DFT results

cubic C in #227 ((001) biaxial strain, ε = -1%) was studied in r2SCAN, where its minimum optical phonon frequency ω_min at the Γ point (imaginary modes negative) equals 1340 1/cm.
Within PBE, hexagonal WSiC2 in #186 (biaxially strained by +3% in the (0001) plane, cell otherwise fixed) is found to have a minimum optical phonon frequency ω_min at the Γ point (imaginary modes negative) of 54.25 1/cm.